perovskite LaYO3, stress-free, space group Pnma, pseudocubic axes a ≤ b ≤ c, single domain at 0 K and fixed strain by r²SCAN+rVV10 with PBEsol's Born charges and ε∞ (remark: not checked against measurements) → secant permittivity along c between ±1 MV/cm 55.0, change in c-axis polarization from 0 to 1 MV/cm 4.78 μC cm⁻², energy storage density at 1 MV/cm along c 2.39 J/cm³
SrTiO$_3$/BaZrO$_3$ superlattice (perovskite structure, (111) orientation), 3 and 1 cation planes in turn, stress-free, space group P1, pseudocubic axes a ≤ b ≤ c, single domain at 0 K and fixed strain by DFT-PBEsol (remark: the same calculation in r2SCAN+rVV10 missed its lab check; functionals disagree on how polar it is; seems to include a switch that may be irreversible; the cell is polar, so this may be a frozen ferroelectric's response; its symmetry isn't settled; omits the quantum motion that keeps real SrTiO3 non-polar) → finite-field dielectric constant along the stacking direction between ±1 MV/cm 243, polarization induced by 1 MV/cm (normal to the layers, in the stiffer sense) 10.50 μC/cm², energy density stored at 1 MV/cm (normal to the layers, in the stiffer sense) 4.55 J/cm³, polarization induced by 1 MV/cm (normal to the layers, in the softer sense) 32.42 μC/cm², energy density stored at 1 MV/cm (normal to the layers, in the softer sense) 13.97 J/cm³